ordered Si2.5Ge0.5P4 (Cc, #9) was studied in DFT (PBE), where its theoretical density equals 2.619 g/cc, its average nearest-neighbor distance ⟨d_NN⟩ equals 2.260 angstrom, its a-axis length equals 9.739 angstrom, its b-axis lattice constant equals 16.93 angstrom, its cell parameter along the c axis equals 7.092 angstrom and its lattice angle β of the conventional cell equals 90.59 °.
Within rev-vdW-DF2, AlGe2SbTe5 (P3m1, #156) is found to have a theoretical density of 6.052 g/cc, an average nearest-neighbor distance ⟨d_NN⟩ of 2.911 angstrom, an a-axis length of 4.185 angstrom, a cell parameter along the c axis of 16.86 angstrom and an average distance from the Al site to its 6 nearest neighbors of 2.878 angstrom.
Within DFT (PBEsol), gamma-BrCu (under uniaxial strain of +0.8% in the [110] direction) is found to have a theoretical density of 5.449 g/cc, an average nearest-neighbor distance ⟨d_NN⟩ of 2.421 angstrom, a minimum distance from Cu to its nearest neighbors of 2.421 angstrom, a longest center-to-vertex distance in the Cu coordination polyhedron of 2.422 angstrom and a ⟨ε_⊥⟩ of -0.314 %. Experiment gives unstrained BrCu (zincblende, F-43m) a density of 5.17 g/cm³.
BiPt6Sb (I4mm, #107) was studied in DFT (PBE), where its theoretical density equals 17.53 g/cc, its average nearest-neighbor distance ⟨d_NN⟩ equals 2.811 angstrom, its a-axis length equals 4.023 angstrom, its cell parameter along the c axis equals 17.57 angstrom and its average distance from the Bi site to its 12 nearest neighbors equals 3.004 angstrom.
S (P3_121, #152) was studied in DFT (PBE), where its theoretical density equals 1.647 g/cc, its average nearest-neighbor distance ⟨d_NN⟩ equals 2.080 angstrom, its cell parameter along the c axis equals 4.423 angstrom and its average distance from the S site to its 2 nearest neighbors equals 2.080 angstrom. When S (octahedral (orthorhombic), Fddd) is measured, the density is 2.07 g/cm³ (273 K).
Within DFT (PBEsol), AlIn5Pt3 (P3m1, #156) is found to have a theoretical density of 10.54 g/cc and an average nearest-neighbor distance ⟨d_NN⟩ of 2.690 angstrom.
Within PBE+D3(BJ), Bi2OTe2 (P4/nmm, #129) is found to have a theoretical density of 8.238 g/cc, an average nearest-neighbor distance ⟨d_NN⟩ of 2.725 angstrom, an a-axis length of 4.198 angstrom, a cell parameter along the c axis of 15.77 angstrom and an average Bi-site bond length (first coordination sphere) of 2.756 angstrom.
Within DFT (PBEsol), InO3Sc (R32, #155) is found to have a theoretical density of 5.677 g/cc, an average nearest-neighbor distance ⟨d_NN⟩ of 2.092 angstrom, an a-axis length of 5.399 angstrom, a cell parameter along the c axis of 14.45 angstrom and an average distance from the In site to its 6 nearest neighbors of 2.195 angstrom.
Within DFT (r2SCAN), W2MoPd3Si3 (I4mm) is found to have a theoretical density of 11.07 g/cc, an average nearest-neighbor distance ⟨d_NN⟩ of 2.629 angstrom, an a-axis length of 3.221 angstrom, a cell parameter along the c axis of 25.07 angstrom and an average distance from the Pd site to its 10 nearest neighbors of 2.739 angstrom.
BGe2Ta (P3m1, #156) was studied in DFT (r2SCAN), where its theoretical density equals 8.171 g/cc, its average nearest-neighbor distance ⟨d_NN⟩ equals 2.270 angstrom, its a-axis length equals 3.781 angstrom, its cell parameter along the c axis equals 5.533 angstrom and its average distance from the Ta site to its 7 nearest neighbors equals 2.512 angstrom.
Within rev-vdW-DF2, Ge2InScTe5 (P3m1, #156) is found to have a theoretical density of 5.998 g/cc, an average nearest-neighbor distance ⟨d_NN⟩ of 2.914 angstrom, an a-axis length of 4.210 angstrom, a cell parameter along the c axis of 17.00 angstrom and an average distance from the In site to its 6 nearest neighbors of 3.041 angstrom.
HgF (I4/mmm) was studied in r²SCAN+D3(BJ), where its theoretical density equals 10.11 g/cc, its average nearest-neighbor distance ⟨d_NN⟩ equals 2.177 angstrom, its a-axis length equals 3.609 angstrom, its cell parameter along the c axis equals 11.07 angstrom and its average F-site bond length (first coordination sphere) equals 2.177 angstrom. In the lab, it shows a density of 8.73 g/cm³ (given as specific gravity) and a = 3.673, c = 10.884 Å.